| compound | symmetry | method | avg. Bader vol. (Rb) [Å^3] | avg. Bader vol. (Au) [Å^3] | avg. Bader vol. (Pa) [Å^3] | avg. Bader vol. (Te) [Å^3] |
|---|---|---|---|---|---|---|
| RbAuPaTe3 | No. 63 | r²SCAN+rVV10 | 28.2 | 26.3 | 22.7 | 41.7 |